{"compound": "InGa4Sb5", "space_group": "R3m", "system": "(11-20) surface, 4.5 Å film", "method": "DFT (PBE)", "mean distance to the closest neighbouring atom [Å]": 2.665, "separation of the film's two opposite outermost atomic planes [Å]": 3.158, "shortest interatomic distance [Å]": 2.642}
{"compound": "Ru2Al3", "space_group": "I4/mmm", "system": "(001) surface, 14.2 Å film", "method": "DFT (PBEsol)", "mean distance to the closest neighbouring atom [Å]": 2.518, "separation of the film's two opposite outermost atomic planes [Å]": 12.49, "shortest interatomic distance [Å]": 2.467}
{"compound": "AgAl₆", "space_group": "R-3, No. 148", "system": "(11-20) face, t_film = 11.3 Å", "method": "DFT (PBEsol)", "mean distance to the closest neighbouring atom [Å]": 2.765, "separation of the film's two opposite outermost atomic planes [Å]": 10.53, "shortest interatomic distance [Å]": 2.731}
{"compound": "Cu₄S₄Ti", "space_group": "I-42m, No. 121", "system": "(001) face, t_film = 5.2 Å", "method": "DFT (PBEsol)", "mean distance to the closest neighbouring atom [Å]": 2.192, "separation of the film's two opposite outermost atomic planes [Å]": 2.927, "shortest interatomic distance [Å]": 2.112}
{"compound": "rock-salt CTa", "space_group": "Fm-3m, No. 225", "system": "(110) face, t_film = 14.3 Å", "method": "DFT (PBE)", "mean distance to the closest neighbouring atom [Å]": 2.189, "separation of the film's two opposite outermost atomic planes [Å]": 12.69, "shortest interatomic distance [Å]": 2.101}
{"compound": "VCr2SeSTe4", "system": "sheet", "method": "DFT (PBEsol)", "remark": "not the ground state", "mean distance to the closest neighbouring atom [Å]": 2.472, "out-of-plane distance between the outermost atoms [Å]": 3.702, "lattice constant a [Å]": 3.385, "b lattice parameter [Å]": 18.05, "mean Se–neighbor distance (3 nearest neighbors) [Å]": 2.443, "mean S–neighbor distance (3 nearest neighbors) [Å]": 2.286}
{"compound": "zinc-blende HgSe", "space_group": "F-43m", "system": "(110) surface, 4.4 Å film", "method": "DFT (PBE)", "mean distance to the closest neighbouring atom [Å]": 2.616, "separation of the film's two opposite outermost atomic planes [Å]": 2.627, "shortest interatomic distance [Å]": 2.616}
{"compound": "hcp Li", "space_group": "P63/mmc", "system": "(0001) surface, 10.2 Å film", "method": "DFT (PBE)", "mean distance to the closest neighbouring atom [Å]": 2.964, "separation of the film's two opposite outermost atomic planes [Å]": 7.291, "shortest interatomic distance [Å]": 2.964}
{"compound": "Ti5C2N3", "space_group": "C2/m", "system": "(100) surface, 4.4 Å film", "method": "DFT (PBE)", "mean distance to the closest neighbouring atom [Å]": 1.951, "separation of the film's two opposite outermost atomic planes [Å]": 3.384, "shortest interatomic distance [Å]": 1.906}
{"compound": "CuBr2", "space_group": "C2/m", "system": "sheet, 1 layer", "method": "PBE+D3(BJ)", "mean distance to the closest neighbouring atom [Å]": 2.413, "out-of-plane distance between the outermost atoms [Å]": 2.999, "lattice constant a [Å]": 3.433, "b lattice parameter [Å]": 7.239}
{"compound": "ThB6", "space_group": "Pm-3m", "system": "(311) surface, 4.9 Å film", "method": "r2SCAN meta-GGA", "mean distance to the closest neighbouring atom [Å]": 1.812, "separation of the film's two opposite outermost atomic planes [Å]": 4.775, "shortest interatomic distance [Å]": 1.612}
{"compound": "FeNi", "system": "(110) film, t_film ≈ 9 Å, surface ∥ parent {100}_cubic, outermost Fe → Cu", "method": "DFT (PBEsol)", "mean distance to the closest neighbouring atom [Å]": 2.433, "out-of-plane distance between the outermost atoms [Å]": 7.025, "nearest-neighbor distance between a substituted site and the rest of the film [Å]": 2.477}
{"compound": "LuSe", "system": "(110) film, thickness ~10 Å, Sn replacing the outermost Lu atoms", "method": "DFT (PBEsol)", "mean distance to the closest neighbouring atom [Å]": 2.778, "out-of-plane distance between the outermost atoms [Å]": 9.556, "nearest-neighbor distance between a substituted site and the rest of the film [Å]": 2.898}
{"compound": "In3AsSb2", "space_group": "Imm2", "system": "(010) surface, 20.3 Å film", "method": "r2SCAN meta-GGA", "mean distance to the closest neighbouring atom [Å]": 2.713, "separation of the film's two opposite outermost atomic planes [Å]": 18.67, "shortest interatomic distance [Å]": 2.623}
{"compound": "orthorhombic GeS", "space_group": "Pnma", "system": "sheet, 2 layers", "method": "rev-vdW-DF2", "mean distance to the closest neighbouring atom [Å]": 2.436, "out-of-plane distance between the outermost atoms [Å]": 7.880, "average interlayer distance d [Å]": 5.253}
{"compound": "Zr2Ta3", "space_group": "R-3m", "system": "(0001) surface, 4.9 Å film", "method": "DFT (PBEsol)", "mean distance to the closest neighbouring atom [Å]": 2.647, "separation of the film's two opposite outermost atomic planes [Å]": 3.795, "shortest interatomic distance [Å]": 2.600}
{"compound": "NbSiC2", "space_group": "R3m", "system": "(11-20) surface, 8.0 Å film", "method": "DFT (PBEsol)", "mean distance to the closest neighbouring atom [Å]": 1.901, "separation of the film's two opposite outermost atomic planes [Å]": 6.490, "shortest interatomic distance [Å]": 1.810}
{"compound": "ordered Sn₀.₅Ge₀.₅O₂", "space_group": "P2₁/c, No. 14", "system": "(010) face, t_film = 9.4 Å", "method": "DFT (PBE)", "mean distance to the closest neighbouring atom [Å]": 1.910, "separation of the film's two opposite outermost atomic planes [Å]": 9.105, "shortest interatomic distance [Å]": 1.825}
{"compound": "BGaSb₂", "space_group": "R3m, No. 160", "system": "(11-20) face, t_film = 8.0 Å", "method": "DFT (PBEsol)", "mean distance to the closest neighbouring atom [Å]": 2.344, "separation of the film's two opposite outermost atomic planes [Å]": 7.184, "shortest interatomic distance [Å]": 2.233}
{"compound": "ordered In₀.₈Al₀.₂P", "space_group": "I-4, No. 82", "system": "(100) face, t_film = 18.5 Å", "method": "DFT (PBE)", "mean distance to the closest neighbouring atom [Å]": 2.489, "separation of the film's two opposite outermost atomic planes [Å]": 18.69, "shortest interatomic distance [Å]": 2.302}
{"compound": "karrooite (MgO₅Ti₂)", "system": "(001) face, t_film = 10.0 Å", "method": "r2SCAN meta-GGA", "mean distance to the closest neighbouring atom [Å]": 1.845, "separation of the film's two opposite outermost atomic planes [Å]": 8.934, "shortest interatomic distance [Å]": 1.682}
{"compound": "Sc2Ni2Sn", "space_group": "P4/mbm", "system": "(100) surface, 7.0 Å film", "method": "DFT-LDA", "mean distance to the closest neighbouring atom [Å]": 2.515, "separation of the film's two opposite outermost atomic planes [Å]": 5.562, "shortest interatomic distance [Å]": 2.439}
{"compound": "GeMoSi₅W₂", "space_group": "Cm, No. 8", "system": "(010) face, t_film = 4.5 Å", "method": "DFT (PBEsol)", "mean distance to the closest neighbouring atom [Å]": 2.505, "separation of the film's two opposite outermost atomic planes [Å]": 3.784, "shortest interatomic distance [Å]": 2.475}
{"compound": "rock-salt TiN", "space_group": "Fm-3m", "system": "(001) surface, 4.3 Å film", "method": "DFT (PBE)", "mean distance to the closest neighbouring atom [Å]": 2.050, "separation of the film's two opposite outermost atomic planes [Å]": 2.180, "shortest interatomic distance [Å]": 2.050}